First-principles data

Task: estimate the r2SCAN+rVV10 result for the (101) surface of tetragonal TlInTe2 [I4/mcm] (10.9 Å film).
Answer: electron affinity 4.0 eV

Q: What does PBEsol give for the (100) face of white tin (Sn) (5.9 Å film)?
A: The computed band gap is 0.0 eV.
Experimentally, bulk Sn (I41/amd) has a band gap of 0 eV (a metal, no gap).

Task: estimate the r2SCAN+D3(BJ) result for a neutral interstitial B atom in trigonal ordered NbS0.5Se1.5 [P3m1, no. 156] (24-atom cell).
Answer: largest shift of a host atom 0.159 Å

Q: What does PBE give for substitutional P on the O site (next to 1 Nb and 1 Ta) in monoclinic TaNbO5 [P2_1/m, no. 11] (1 in 20)?
A: The net spin moment of the cell is 1 μB and the largest spin moment on one atom is 0.402 μB.

Q: What does HSE06 give for the (11-20) rhombohedral ordered Mg0.75Zn0.25O surface [R-3m, no. 166] (7.5 Å film)?
A: The electron affinity is 2.8 eV.

Q: What does LDA give for the (100) monoclinic WCrSi4 surface [C2/m, no. 12] (15.3 Å film) (remark: doubtful: it includes the strain energy of another functional's geometry)?
A: The surface energy is 2.7 J/m2.

Q: What does PBEsol give for the (0001) alpha-Zr surface (10.3 Å film)?
A: The work function is 3.6 eV.
In experiments on Zr (P63/mmc), the work function is 4.2 eV.

Task: estimate the PBE result for substitutional Ni on the Cu site in tetragonal IrCuAl4 [I422, no. 97] (1 in 4).
Answer: density of states within about 0.4 eV of the Fermi level 0.422 states/eV per atom

Task: estimate the PBEsol result for the (010) surface of TaNbP2 [Pc] (14.1 Å film).
Answer: work function 3.9 eV

Task: estimate the PBEsol+D3 result for neutral Sb on the P site in orthorhombic ordered InP0.25As0.5Sb0.25 [Amm2, no. 38] (32-atom cell, from the pure elements) (remark: doubtful: it includes the strain energy of another functional's geometry).
Answer: formation energy -0.1 eV

Task: estimate the PBE+D3(BJ) result for a two-dimensional structure of bulk Janus 3R-MoSSe (1 layer) (remark: doubtful).
Answer: electron affinity 4.3 eV

Task: estimate the LDA result for the (110) tetragonal YSc3InN5 surface [I4mm, no. 107] (6.9 Å film).
Answer: computed smallest direct gap 0.806 eV